Formula  Method  Remark  High-frequency relative permittivity (ε_∞)  ε(0)
amorphous Zn41In38Sn21 oxide  r2SCAN+rVV10  a learned potential made the glass  4.44  15.7